crystal	space group	case	theory	remark	result
low-density amorphous InGaZnO4 (mass density 5.24 g/cm³) containing an Cl_i defect	-	at a site where it rests at charge -1 as a chloride ion, with Cl bonded to Zn at 2.37 Å, Zn at 2.53 Å, Fermi level at the conduction band minimum, against ½Cl2	DFT (r2SCAN)	a learned potential made the glass; not checked against measurements; one site in one model	formation energy of the defect in the -1 charge state -2.09 eV
cubic GaAs	F-43m, no. 216	Bi on As's site at the coherent twin boundary on (111), a rotation twin, charge 0, relative to its site in the bulk	r2SCAN (VASP)	not checked against measurements	relative energy of the site with local hexagonal stacking 1.2 Å from the fault midplane on the cation-face side -0.030 eV; site energy E_site in cubic (ABC) stacking at a distance of 2.1 Å from the central plane of the fault in the anion-face direction -0.006 eV; site energy at 4.5 Å from the fault center toward the cation face (cubic stacking) 0.001 eV; site energy E_site in cubic (ABC) stacking at a distance of 5.3 Å from the central plane of the fault in the anion-face direction 0.000 eV
decomposition of surface-bound SiCl4 to surface-bound SiCl3 and chlorine adatom on W(110)	-	-	r2SCAN+rVV10//rev-vdW-DF2	not checked against measurements	reaction energy at infinite separation of the adsorbed species -2.82 eV
a-In-Ga-O (cation ratio In:Ga = 1:1)	-	H on metal at an O vacancy holding one H (charge -1; with two electrons trapped on metals)	HSE06 on r2SCAN geometries	such values missed their lab check, which had only other elements; a learned potential made the glass; some sites may ionize in a larger cell; most sites are probably less stable than at charge +1	site-averaged ²H NMR quadrupolar coupling magnitude C_Q (10 sites) 0.073 MHz; unsigned quadrupolar coupling C_Q of the ²H nucleus, lowest value among 10 sites 0.050 MHz; ²H C_Q magnitude (max. of 10 sites) 0.096 MHz; 1σ width of the distribution of ²H quadrupolar coupling (C_Q) magnitudes over 10 sites 0.015 MHz
Si+Sn co-substituted HfO2 with the tetragonal P42/nmc structure (cation-site fractions: 3.12% Si, 3.12% Sn)	-	stress-free, one quasi-random Hf30SiSnO64 cell	DFT (PBEsol)	the same calculation in r2SCAN+rVV10 missed its lab check; the tetragonal cell is distorted, and is tetragonal only on average	mean strain-clamped static permittivity, electronic plus ionic 30.8; smallest principal component of the clamped static dielectric tensor 19.5; intermediate principal low-frequency dielectric constant at constant strain, ionic plus electronic 33.0; highest principal static k value at fixed strain 39.7
greenockite (CdS)	-	point defect N_S	hybrid DFT (HSE06)	a charge may not be stable; not checked against measurements	(3+/2+) charge transition level above the VBM 0.12 eV; (3+/2+) charge transition level below the CBM 2.11 eV
HF2⁻-induced Si–O bond scission in Si(CH3)(OH)2–OSi(OH)3 (low-k OSG cluster model) in aqueous solution	-	3 further explicit waters, etchant at 1 mol/L, associative path	ωB97M-V/SMD//B3LYP-D4	this method missed its lab check; the change with temperature is unreliable	Gibbs free energy of activation ΔG‡ at 80 °C for the greatest climb from the reactants or any previously reached minimum 57.4 kJ mol⁻¹; log10 of the Eyring rate constant per bond (s⁻¹) at 80 °C and 1 M etchant 4.4
amorphous oxide with a metal composition of In:Ga:Zn = 1:1:2	-	Ga atom (bonded to 5 O; 3.73 Å from the defect) at interstitial H (charge +1; as a hydroxyl; nearest metals Zn at 2.2 Å, Zn at 2.5 Å, Zn at 2.5 Å, In at 2.7 Å and Zn at 3.1 Å)	HSE06 on r2SCAN geometries	such values missed their lab check; a learned potential made the glass; the sign means little, as η is near 1	⁷¹Ga quadrupolar coupling constant C_Q -19.4 MHz